PBE0-D3(BJ)/SMD//B3LYP-D4 gives the aqueous cleavage of the Si-O bond of Si(OH)3-OAl(OH)3⁻ (a cluster model of a silicate of Al) by F⁻ (3 further explicit waters, etchant at 1 mol/L, associative path) (remark: this method missed its lab check; the change with temperature is unreliable; continuum solvation is poor at so high a charge; the metal has fewer neighbors than in many solids, so may react far more easily than its film; the metal may hold too few waters; forms with a further bridge, which can be much lower, were left out) a log10 of the Eyring rate per bond in s⁻¹ (80 °C, 1 mol/L of etchant) of -3.7. LC-ωPBE-D3(BJ)/SMD//B3LYP-D4 predicts that the H₂O₂/NH₃(aq) oxidation of Si(OH)₃-H (Si-H bond) (3 further explicit waters, etchant at 1 mol/L, its parts already together, multistep oxidation) (remark: this method missed its lab check; the change with temperature is unreliable) has a log10 of the Eyring rate per bond in s⁻¹ (80 °C, 1 mol/L of preassociated etchant) of -4.6. r²SCAN-D4/SMD//B3LYP-D4 predicts that the aqueous oxidation of the Si-P bond of SiH2(OH)-PH2 (a cluster model of phosphorus-doped silicon) by H2O2 with HCl (3 further explicit waters, etchant at 1 mol/L, its parts already together, multistep oxidation) (remark: this method missed its lab check; the change with temperature is unreliable) has a log10 of the Eyring rate per bond in s⁻¹ (80 °C, 1 mol/L of preassociated etchant) of 3.2. PBE0-D3(BJ)/SMD//B3LYP-D4 gives the Si(OSiH₃)₂(SiH₃)-H cluster (model of silicon's native oxide) with its Si-H bond oxidized by ClO⁻ in water (3 further explicit waters, etchant at 1 mol/L, multistep oxidation) (remark: this method missed its lab check; the change with temperature is unreliable; only the oxidant's O transfer was searched, and its Cl transfer may be much faster) a log10 of the Eyring rate per bond in s⁻¹ (80 °C, 1 mol/L of etchant) of 2.7. PBE0-D3(BJ)/SMD//B3LYP-D4 gives wet-etch cleavage of the Si-C bond of SiF₃-CF₃ by F⁻ in water (cluster stand-in for an as-deposited or plasma-exposed low-k film) (3 further explicit waters, etchant at 1 mol/L, associative path) (remark: this method missed its lab check; the change with temperature is unreliable) a log10 of the Eyring rate per bond in s⁻¹ (80 °C, 1 mol/L of etchant) of -4.0. LC-ωPBE-D3(BJ)/SMD//B3LYP-D4 gives the aqueous-phase reaction of HF plus H₃O⁺ with the aluminum silicate model cluster Al(OH)₂(H₂O)–OSi(OH)₃ that breaks the Al–O bond (3 further explicit waters, etchant at 1 mol/L, its parts already together, a path on which the metal first binds the new group) (remark: this method missed its lab check; the change with temperature is unreliable; the metal has fewer neighbors than in many solids, so may react far more easily than its film; the metal may hold too few waters; ωB97M-V's barriers on metals are below measured ones; forms with a further bridge, which can be much lower, were left out) a log10 of the Eyring rate per bond in s⁻¹ (80 °C, 1 mol/L of preassociated etchant) of 3.0. PBE0-D3(BJ)/SMD//B3LYP-D4 predicts that the H2C2O4-mediated scission of the Ga–N bond of the GaN cluster model Ga(OH)₂(H₂O)-NHGa(OH)₂(H₂O) in water (3 further explicit waters, etchant at 1 mol/L, a path on which the metal first binds the new group) (remark: this method missed its lab check; the change with temperature is unreliable; rough, as its top isn't a saddle; the metal has fewer neighbors than in many solids, so may react far more easily than its film; the metal may hold too few waters; ωB97M-V's barriers on metals are below measured ones; forms with a further bridge, which can be much lower, were left out) has a log10 of the Eyring rate per bond in s⁻¹ (80 °C, 1 mol/L of etchant) of 1.7. r²SCAN-D4/SMD//B3LYP-D4 gives Si–O bond cleavage in SiF₃-OGa(OH)₂(H₂O) (gallium silicate cluster model) by HF with H₃O⁺ in aqueous solution (3 further explicit waters, etchant at 1 mol/L, its parts already together, associative path) (remark: this method missed its lab check; the change with temperature is unreliable; the metal has fewer neighbors than in many solids, so may react far more easily than its film; the metal may hold too few waters; forms with a further bridge, which can be much lower, were left out) a log10 of the Eyring rate per bond in s⁻¹ (80 °C, 1 mol/L of preassociated etchant) of 6.6.